First-principles data

[HSE06] TiRu4Ta3 [I4/mmm]: average volume per atom = 15.3 A^3/atom
[PBEsol+DMFT] Ni7Pt [P-6m2], (0001) in-plane biaxial strain of +1.2%: maximum PM-phase persistent d-shell moment = 0.466 μ_B, largest instantaneous d-shell magnetic moment = 1.052 μ_B, mass enhancement factor = 2.345
[EAM (force field)] Fe9PdCo2 [P4/mmm] (remark: without LO-TO splitting): highest Γ-point phonon frequency = 314 cm-1
[MACE-MPA-0 (machine-learned potential)] CuBaSO [Pmmm]: frequency of the lowest Γ-point optical mode (negative values denote imaginary frequencies) = -212.9 cm-1
[OFR2] GaCoRuTa [F-43m], (111) in-plane biaxial strain of -1%: D(E) averaged from about 0.2 eV below to about 0.2 eV above E_F = 0.370 states/eV per atom, average band velocity magnitude at E_F = 3.327 10⁵ m/s, spin polarisation near the Fermi level = 98.64 %, maximum local spin moment = 0.912 μ_B, E(ε) − E(0) = 4.211 meV/atom, direction-averaged in-plane stress σ_ip (positive for tension) = -4.431 GPa
[PBEsol+DMFT] NiBiO3 [R3m], using the BiFeO3 cell parameters: maximum PM-phase persistent d-shell moment = 0.742 μ_B, largest instantaneous d-shell magnetic moment = 1.450 μ_B, mass enhancement factor = 3.101
[PBEsol] In4AuLiSr2 [Amm2]: D(E) averaged from about 0.2 eV below to about 0.2 eV above E_F = 0.436 states/eV per atom
[PET-OMat-S (machine-learned potential)] CaCo2Si2 [I4/mmm]: formation energy per atom = -0.62 eV atom⁻¹